Computed values

Formula & Symmetry & Case & Method & Remark & Result \\
\hline
I6 Pb2 Sn1 & P$\bar{3}$m1 & (0001) plane strained biaxially by +1.5% & rVV10 & - & minimum optical phonon frequency ω$_{min}$ at the Γ point (imaginary modes negative) 16.39 cm-1 \\
Bi2 Fe1 O6 Sc1 & C2/m & - & PET-OMat-S (machine-learned potential) & - & minimum optical phonon frequency ω$_{min}$ at the Γ point (imaginary modes negative) -244.2 cm-1 \\
Li2 Nb1 O6 Ta1 & R3 & 8 GPa & r²SCAN & - & minimum optical phonon frequency ω$_{min}$ at the Γ point (imaginary modes negative) 162.3 cm-1; mean high-frequency relative permittivity 4.885; orientationally averaged refractive index in the long-wavelength limit 2.210; linear birefringence (e-ray index minus o-ray index) -0.010 \\
MoSiC2 & P3m1 & - & MACE-MPA-0 (machine-learned potential) & - & minimum optical phonon frequency ω$_{min}$ at the Γ point (imaginary modes negative) -72.53 cm-1 \\
Sb3 Te4 & P6$_{3}$/m & - & MACE-MPA-0 (machine-learned potential) & - & minimum optical phonon frequency ω$_{min}$ at the Γ point (imaginary modes negative) -32.41 cm-1 \\
BiSbSe3 & - & sheet & MACE-MPA-0 (machine-learned potential) & - & minimum optical phonon frequency ω$_{min}$ at the Γ point (imaginary modes negative) 42.89 cm-1 \\
Mg1 O2 Zn1 & P3m1 & ε_[0001] = +1.6%, uniaxial & GGA-PBE & - & minimum optical phonon frequency ω$_{min}$ at the Γ point (imaginary modes negative) 127.5 cm-1; mean high-frequency relative permittivity 3.771 \\
R8 Si & - & - & GGA-PBEsol & - & minimum optical phonon frequency ω$_{min}$ at the Γ point (imaginary modes negative) 119.7 cm-1 \\
Au1 Na4 Tl3 & P$\bar{4}$m2 & - & PET-OMAD-S (machine-learned potential) & - & minimum optical phonon frequency ω$_{min}$ at the Γ point (imaginary modes negative) 23.19 cm-1 \\
Al1 Co1 Ru1 Ta1 & P4mm & - & GGA-PBE & - & minimum optical phonon frequency ω$_{min}$ at the Γ point (imaginary modes negative) 138.7 cm-1 \\
Ge1 Ni1 Pt1 Si1 & Pmn2$_{1}$ & - & MACE-MPA-0 (machine-learned potential) & - & minimum optical phonon frequency ω$_{min}$ at the Γ point (imaginary modes negative) 62.94 cm-1 \\
La1 O4 Ta1 & Pmn2$_{1}$ & - & SevenNet-0 (machine-learned potential) & - & minimum optical phonon frequency ω$_{min}$ at the Γ point (imaginary modes negative) -45.99 cm-1 \\
TiCoSi & P-62m & +1% biaxial strain in the (0001) plane & GGA-PBE & - & minimum optical phonon frequency ω$_{min}$ at the Γ point (imaginary modes negative) 93.51 cm-1 \\
Se2 Zr1 & Fm$\bar{3}$m & - & GGA-PBE & - & minimum optical phonon frequency ω$_{min}$ at the Γ point (imaginary modes negative) 114.7 cm-1 \\
Cl3 Cu4 I1 & P$\bar{4}$3m & (111) plane strained biaxially by -3% & r²SCAN & doubtful: the differences between the cells may be largely numerical noise or rounding & minimum optical phonon frequency ω$_{min}$ at the Γ point (imaginary modes negative) 22.62 cm-1 \\
3C-SiC & F-43m & -2.4% uniaxial strain along [001] & MACE-MPA-0 (machine-learned potential) & - & minimum optical phonon frequency ω$_{min}$ at the Γ point (imaginary modes negative) 748.6 cm-1 \\
B6 La1 & Pm$\bar{3}$m & 4 GPa & GGA-PBEsol & - & minimum optical phonon frequency ω$_{min}$ at the Γ point (imaginary modes negative) 194.9 cm-1 \\
K2 Li1 Sb1 & Cmcm & - & PBE+U & - & minimum optical phonon frequency ω$_{min}$ at the Γ point (imaginary modes negative) 57.41 cm-1 \\
As2 Ga1 In1 & P3m1 & - & GGA-PBEsol & - & minimum optical phonon frequency ω$_{min}$ at the Γ point (imaginary modes negative) 43.16 cm-1 \\
CuAu-ordered GaAlN$_{2}$ & P$\bar{4}$m2 & - & SevenNet-l3i5 (machine-learned potential) & - & minimum optical phonon frequency ω$_{min}$ at the Γ point (imaginary modes negative) 245.2 cm-1 \\
InTe & Fm-3m & +1% biaxial strain in the (001) plane & GGA-PBE & - & minimum optical phonon frequency ω$_{min}$ at the Γ point (imaginary modes negative) 65.87 cm-1 \\
Al1 Ru2 Ti1 & P4/mmm & - & GGA-PBEsol & - & minimum optical phonon frequency ω$_{min}$ at the Γ point (imaginary modes negative) 158.3 cm-1 \\
zinc-blende ZnS & - & (001) plane strained biaxially by +0.5% & GGA-PBE & - & minimum optical phonon frequency ω$_{min}$ at the Γ point (imaginary modes negative) 272.8 cm-1 \\
ZnBi2TiO6 & R3 & - & GGA-PBEsol & - & minimum optical phonon frequency ω$_{min}$ at the Γ point (imaginary modes negative) 90.15 cm-1 \\